Relaxed structures from a DFT study of C on O's site next to Si on Zr's site in ZrO2 (P21/c); at a 3-fold site of O

They can include metastable forms, forms that only their symmetry keeps from distorting, and reference structures, such as a clean host or a free molecule. Many lattices were held, and may come from another functional. Learned potentials proposed many of the starting structures, and made any amorphous part.

A supercell with the defect (1 C, 47 O, 1 Si and 23 Zr atoms, charge +3, net moment 1 μB), relaxed in r2SCAN:
72
Lattice="-6.0151 5.2249 5.2704 -6.0151 -5.2249 5.2704 3.43 0 10.5114" pbc="T T T"
O -3.459 0.872 3.376
Zr -1.746 -0.2 3.733
Zr -4.622 -2.828 4.142
Zr -4.645 2.37 4.135
O -2.944 -1.7 4.45
O -1.107 1.276 5.13
O -6.014 3.942 5.291
O -5.733 -1.281 5.373
O -0.637 -1.265 5.433
O -3.872 -3.562 6.01
O -3.906 1.73 6.035
Zr -2.233 -2.384 6.349
Zr -2.198 2.837 6.371
Zr -7.272 2.772 6.465
Zr -5.098 0.224 6.782
Zr 0.043 0.193 6.824
O -3.401 -0.867 7.087
O -6.695 -3.903 7.756
O -6.68 1.334 7.814
O -1.501 1.332 7.78
O -6.219 -1.343 8.021
O -6.202 3.877 8.027
O -1.186 -1.438 8.114
O -9.428 0.991 8.549
O -4.354 -4.289 8.652
O -4.353 0.963 8.671
O 0.788 0.795 8.776
Zr 2.615 -0.094 8.905
Zr -7.775 -0.223 9.013
Zr -2.709 -0.141 9
Si -1.143 -2.663 9.304
Zr -5.569 -2.83 9.421
Zr -5.56 2.402 9.488
O -9.017 -1.658 9.765
O -3.87 -1.682 9.765
O -3.881 3.553 9.822
O -1.956 1.248 10.418
O -1.478 -1.4 10.526
O -7.132 1.268 10.466
O -6.64 -1.255 10.674
O -4.768 1.67 11.344
O 0.375 1.731 11.316
O -4.779 -3.567 11.358
Zr -3.139 -2.366 11.644
Zr -3.071 2.801 11.662
Zr -0.784 0.198 12.001
Zr -11.139 0.226 12.055
Zr -6.005 0.228 12.086
O 0.891 -0.988 12.226
O -9.45 -0.921 12.404
O -4.292 -0.862 12.423
O -4.333 4.191 12.541
O -2.401 -3.927 12.996
O -2.361 1.317 13.035
O -1.893 -1.377 13.21
O -7.525 1.428 13.179
O -1.871 3.9 13.238
O -7.087 -1.307 13.302
O -5.04 1.015 14.079
Zr -3.361 -0.272 14.285
Zr -8.701 -0.242 14.272
Zr -6.39 -2.823 14.697
O -4.666 -1.721 14.978
C -5.491 1.887 14.975
O -2.775 -3.924 15.643
O -8.011 1.412 15.591
O -2.776 1.261 15.667
O -7.531 -1.248 15.898
O -5.404 1.484 16.292
Zr -3.91 -2.398 16.878
Zr -6.81 0.149 17.29
O -5.131 -0.929 17.635

A supercell with the defect (1 C, 47 O, 1 Si and 23 Zr atoms, charge +3, net moment 1 μB), relaxed in HSE06:
72
Lattice="-6.0151 5.2249 5.2704 -6.0151 -5.2249 5.2704 3.43 0 10.5114" pbc="T T T"
O -3.449 0.887 3.363
Zr -1.746 -0.197 3.732
Zr -4.615 -2.824 4.146
Zr -4.644 2.364 4.141
O -2.951 -1.684 4.468
O -1.092 1.282 5.118
O -5.747 -1.28 5.377
O -0.646 -1.261 5.44
O -3.862 -3.571 5.997
O -3.895 1.712 6.017
Zr -2.235 -2.38 6.348
Zr -2.203 2.837 6.367
Zr -7.282 2.773 6.469
Zr -5.096 0.225 6.783
Zr 0.056 0.206 6.815
O -3.414 -0.879 7.103
O -6.682 -3.904 7.747
O -6.674 1.334 7.808
O -1.49 1.326 7.771
O -6.232 -1.341 8.027
O -6.216 3.877 8.031
O -1.208 -1.446 8.122
O -9.425 0.995 8.546
O -4.346 -4.278 8.633
O 0.805 0.821 8.745
O -4.344 0.978 8.655
Zr 2.623 -0.082 8.895
Zr -7.78 -0.223 9.018
Zr -2.713 -0.14 8.996
Si -1.149 -2.669 9.307
Zr -5.558 -2.827 9.416
Zr -5.554 2.404 9.487
O -3.88 -1.661 9.78
O -9.03 -1.645 9.783
O -3.887 3.565 9.833
O -1.945 1.249 10.412
O -1.488 -1.401 10.531
O -7.118 1.274 10.459
O -6.656 -1.251 10.678
O -4.77 -3.567 11.336
O -4.761 1.661 11.332
O 0.387 1.712 11.296
Zr -3.138 -2.361 11.638
Zr -3.077 2.805 11.659
Zr -0.78 0.205 12.01
Zr -11.132 0.229 12.056
Zr -6.002 0.227 12.082
O 0.878 -1.001 12.248
O -9.463 -0.938 12.418
O -4.301 -0.87 12.436
O -4.328 4.196 12.542
O -2.386 -3.926 12.991
O -2.352 1.32 13.033
O -1.906 -1.375 13.218
O -7.516 1.419 13.169
O -1.878 3.902 13.242
O -7.099 -1.311 13.302
O -5.039 1.017 14.083
Zr -3.37 -0.274 14.285
Zr -8.703 -0.244 14.266
Zr -6.387 -2.828 14.698
O -4.675 -1.711 14.997
C -5.498 1.875 14.981
O -2.759 -3.921 15.636
O -8.026 1.416 15.579
O -2.767 1.261 15.665
O -2.613 3.946 15.804
O -7.541 -1.246 15.903
O -5.406 1.477 16.29
Zr -3.913 -2.398 16.876
Zr -6.804 0.135 17.303
O -5.141 -0.948 17.657

A supercell with the defect (1 C, 47 O, 1 Si and 23 Zr atoms, charge +3, net moment 1 μB), relaxed in PBEsol:
72
Lattice="-6.0151 5.2249 5.2704 -6.0151 -5.2249 5.2704 3.43 0 10.5114" pbc="T T T"
O -3.456 0.873 3.374
Zr -1.743 -0.208 3.73
Zr -4.623 -2.836 4.144
Zr -4.644 2.363 4.137
O -2.947 -1.701 4.451
O -1.105 1.275 5.129
O -6.006 3.952 5.292
O -5.734 -1.28 5.376
O -0.639 -1.263 5.429
O -3.873 -3.557 6.011
O -3.904 1.732 6.035
Zr -2.233 -2.376 6.346
Zr -2.196 2.844 6.37
Zr -7.265 2.785 6.466
Zr -5.101 0.232 6.783
Zr 0.042 0.206 6.818
O -3.403 -0.862 7.086
O -6.693 -3.901 7.755
O -6.68 1.336 7.816
O -1.499 1.335 7.78
O -6.223 -1.343 8.019
O -6.199 3.877 8.027
O -1.187 -1.431 8.105
O -9.433 0.978 8.558
O -4.355 -4.293 8.651
O -4.356 0.957 8.673
O 0.796 0.808 8.761
Zr 2.619 -0.094 8.899
Zr -7.772 -0.23 9.013
Zr -2.708 -0.145 8.999
Si -1.148 -2.665 9.306
Zr -5.572 -2.838 9.417
Zr -5.565 2.394 9.489
O -9.014 -1.665 9.764
O -3.866 -1.689 9.759
O -3.88 3.543 9.817
O -1.953 1.249 10.417
O -1.486 -1.391 10.532
O -7.132 1.267 10.465
O -6.641 -1.251 10.673
O -4.77 1.674 11.348
O 0.381 1.725 11.309
O -4.782 -3.556 11.35
Zr -3.142 -2.357 11.644
Zr -3.069 2.808 11.66
Zr -0.787 0.206 12.004
Zr -11.142 0.234 12.053
Zr -6.011 0.233 12.084
O 0.889 -0.988 12.238
O -9.451 -0.918 12.402
O -4.296 -0.857 12.425
O -4.327 4.206 12.525
O -2.398 -3.924 12.999
O -2.359 1.318 13.035
O -1.894 -1.379 13.212
O -7.527 1.425 13.172
O -1.874 3.898 13.237
O -7.089 -1.307 13.301
O -5.032 1.017 14.086
Zr -8.705 -0.251 14.271
Zr -3.354 -0.279 14.288
Zr -6.391 -2.829 14.697
O -4.669 -1.717 14.982
C -5.494 1.87 14.989
O -2.775 -3.922 15.643
O -8.018 1.401 15.6
O -2.774 1.261 15.667
O -7.534 -1.25 15.899
O -5.398 1.482 16.302
Zr -3.909 -2.391 16.877
Zr -6.818 0.149 17.296
O -5.138 -0.934 17.64

A supercell with the defect (1 C, 47 O, 1 Si and 23 Zr atoms, charge +3, net moment 1 μB), relaxed in RPBE:
72
Lattice="-6.0151 5.2249 5.2704 -6.0151 -5.2249 5.2704 3.43 0 10.5114" pbc="T T T"
O -3.467 0.856 3.395
Zr -1.742 -0.204 3.735
Zr -4.63 -2.836 4.144
Zr -4.645 2.367 4.134
O -2.934 -1.719 4.429
O -1.118 1.273 5.136
O -5.996 3.943 5.288
O -5.72 -1.281 5.372
O -0.628 -1.265 5.43
O -3.881 -3.552 6.026
O -3.916 1.75 6.054
Zr -2.234 -2.38 6.348
Zr -2.192 2.84 6.373
Zr -7.268 2.782 6.46
Zr -5.1 0.231 6.781
Zr 0.038 0.19 6.83
O -3.388 -0.848 7.066
O -6.704 -3.899 7.761
O -6.69 1.339 7.818
O -1.507 1.338 7.784
O -6.208 -1.344 8.018
O -6.188 3.879 8.024
O -1.168 -1.43 8.105
O -9.439 0.976 8.563
O -4.36 -4.301 8.668
O -4.36 0.949 8.686
O 0.766 0.76 8.812
Zr 2.604 -0.108 8.913
Zr -7.773 -0.226 9.012
Zr -2.705 -0.143 9
Si -1.139 -2.66 9.308
Zr -5.572 -2.835 9.421
Zr -5.565 2.399 9.485
O -9.008 -1.67 9.749
O -3.855 -1.702 9.745
O -3.877 3.546 9.809
O -1.965 1.247 10.419
O -1.467 -1.392 10.533
O -7.143 1.264 10.468
O -6.626 -1.254 10.67
O -4.772 1.674 11.349
O 0.365 1.751 11.338
O -4.786 -3.561 11.379
Zr -3.14 -2.364 11.647
Zr -3.068 2.802 11.66
Zr -0.782 0.201 11.997
Zr -11.142 0.226 12.055
Zr -6.009 0.233 12.08
O 0.901 -0.973 12.204
O -9.438 -0.907 12.388
O -4.286 -0.851 12.406
O -4.338 4.184 12.539
O -2.418 -3.929 13.004
O -2.367 1.315 13.034
O -1.881 -1.384 13.207
O -7.534 1.429 13.179
O -1.867 3.894 13.235
O -7.073 -1.306 13.301
O -5.025 1.034 14.078
Zr -3.351 -0.275 14.282
Zr -8.698 -0.244 14.272
Zr -6.39 -2.827 14.698
O -4.657 -1.732 14.956
C -5.481 1.898 14.982
O -2.79 -3.929 15.65
O -8.01 1.401 15.606
O -2.78 1.259 15.667
O -7.523 -1.25 15.896
O -5.402 1.493 16.304
Zr -3.906 -2.393 16.879
Zr -6.82 0.153 17.292
O -5.125 -0.917 17.619
